At the DFT (r2SCAN) level, PtZn3 (I4/mmm) shows a total magnetic moment per atom of 0.00 μB/atom.

According to DFT (r2SCAN), Nb2MnFeSi2 (P21/m) has a total magnetic moment per atom of 0.00 μB/atom.